Simulation summary

According to r²SCAN, a (100) slab of tetragonal CaPtAl intermetallic [P4/nmm, no. 129] (8.4 Å slab) has a calculated band gap of 0.0 eV.
According to HSE, trigonal Fe5Sn intermetallic [P-3m1, no. 164] has a calculated band gap of 0.0 eV.
At the HSE level, the (001) surface of AlSn4 [Ccce] (9.9 Å film) shows a calculated band gap of 0.0 eV.
According to vdW-DF-C09, a (110) slab of tetragonal V4MoPt5 intermetallic [P4/mmm, no. 123] (5.7 Å slab) has a calculated band gap of 0.0 eV.
At the HSE level, the (11-20) surface of NaYTl2Cl6 [R-3] (15.0 Å film) shows a calculated band gap of 4.7 eV.
At the HSE level, a (010) slab of monoclinic hafnium telluride Hf2Te3 [P21/m, no. 11] (9.7 Å slab) shows a calculated band gap of 0.0 eV.
At the r²SCAN level, a (010) slab of orthorhombic thallium cadmium bromide TlCdBr3 [Pnma, no. 62] (6.1 Å slab) shows a calculated band gap of 3.9 eV.
At the HSE level, tetragonal holmium gold silicide HoAu2Si2 [I4/mmm, no. 139] shows a calculated band gap of 0.0 eV.
According to GGA-PBEsol, rhombohedral barium osmium rhodium oxide Ba2OsRhO6 [R-3, no. 148] has a calculated band gap of 0.0 eV.
According to LDA, a (010) slab of monoclinic ordered Bi2S2.5Se0.5 [C2/m, no. 12] (8.1 Å slab) has a calculated band gap of 0.8 eV.
According to HSE03, a (11-20) slab of rhombohedral Co3Ni intermetallic [R-3m, no. 166] (4.9 Å slab) has a calculated band gap of 0.0 eV.
At the HSE level, monoclinic Ag8 As1 P1 Sb1 [C2, no. 5] shows a calculated band gap of 0.0 eV.